DFT results

r2SCAN+rVV10 gives InAsS3 [Pnma] a computed electronic band gap of 1.1 eV.
r2SCAN+rVV10 gives CuAsS2 [Pnma] a volume per atom of 19 Å³ per atom.
PBEsol gives the Mo3B4(101) surface [Immm] an E_vac − EF of 4.8 eV.
r2SCAN predicts that LiAlSi2N4 [Pc] has a volume per atom of 10 Å³ per atom.
strained cells' stresses (r2SCAN) predicts that alpha-PbO2-type titanium dioxide (temperature: 300, bands: hse06, carriers: holes, doping: 19) has a longitudinal elastic modulus (AMSET input) of 354 GPa.
r2SCAN gives low-temperature phase manganese bismuth [P63/mmc] a bulk modulus K of 49 GPa.
r2SCAN gives the Ag2BiZn2AlTe2O12(101) surface [I41/acd] a surface energy per unit area of 1.0 J/m2.
r2SCAN predicts that orthorhombic Cu3AsS4 has a G of 37 GPa and a Young's modulus of 96 GPa. As measured, Cu3AsS4 (phase not stated) has a shear modulus of 47.5 GPa (298 K, ultrasound) and a Young's modulus of 132 GPa (298 K).